DFT results

compound  system  theory  remark  lg of the substrate-to-substrate uptake rate ratio, Mo(110) divided by SiO2, T = 150 °C  lg of the substrate-to-substrate uptake rate ratio, Mo(110) divided by SiO2, T = 250 °C  lg of the substrate-to-substrate uptake rate ratio, Mo(110) divided by SiO2, T = 350 °C
clean Mo(110) vs. amorphous SiO2 with 4.1 OH/nm²  initial uptake of dicarbonyl(methylcyclopentadienyl)(nitrosyl)molybdenum after the inhibitor acetylacetone (enol) (100 Pa; a full layer wherever it stays), partial pressure of the precursor: 10 Pa  transition-state theory on rev-vdW-DF2//r²SCAN+rVV10 (no better than guessing on published processes)  this method missed its lab check on sticking probabilities; first steps on ideal surfaces, not a film's selectivity; one patch of a glass that a learned potential made; the slab has a lower form; this approach missed its lab check on selectivity; uptake on Mo(110) is rough  -15.7  -13.3  -11.7